| compound | symmetry | method | unit-cell edge length a [Å] | lattice parameter b [Å] | c-axis length [Å] | mass per unit volume [g/cm3] | average distance from each atom to its closest neighbor [Å] | lattice parameter β (conventional cell) [degrees] |
|---|---|---|---|---|---|---|---|---|
| ZrTiSSe3 | Pm | r2SCAN+rVV10 | 6.060 | 3.642 | 6.313 | 4.863 | 2.530 | 90.17 |